Calculated properties

LDA predicts that YRu4P2(001) surface (P42/mnm) (9.4 Å film) has a density of states within about 0.2 eV of the Fermi level of 1.077 states/eV per atom.
r2SCAN+SOC predicts that SrCaSi4(100) surface (I-4m2) (4.3 Å film) has a density of states within about 0.2 eV of the Fermi level of 0.573 states/eV per atom.